Computed values

[HSE12s] Co1 V7(100) (space group I4/mmm, tetragonal), t_film = 6.2 Å (remark: doubtful: it includes the strain energy of another functional's geometry): surface energy = 3.1 J m-2
[r²SCAN+D3(BJ)] Cl6 Li1 Rb1 Sn1(112̄0) (space group P312, trigonal), t_film = 9.7 Å: conduction band minimum below the vacuum level = 5.1 eV
[r²SCAN+SOC] MgRhSb (space group F-43m), (110) surface, 13.1 Å film (remark: doubtful: it includes the strain energy of another functional's geometry): surface energy = 1.0 J m-2
[PBEsol] In2 O5 Sn1(001) (space group Cmcm, orthorhombic), t_film = 5.2 Å: ionisation energy = 5.7 eV